Within r²SCAN+rVV10, initially bare rutile GeO2(110), after adsorbing 3.7 HBr per nm² (1.07 nm² cell) (remark: sensitive to the slab's thickness) is found to have an avg. Bader partial charge, added H on 1 O of 0.62 e and a mean bonded H-O interatomic distance, added H attached to 1 O of 0.990 Å.
Ge(111):H, one H on each top Ge atom, after substituting Br for 7.2 H per nm² (surface area of 1.25 nm² per cell) was studied in r²SCAN+rVV10, where its avg. Bader partial charge, added Br on 1 Ge equals -0.41 e and its mean bonded Br-Ge interatomic distance, added Br attached to 1 Ge equals 2.307 Å.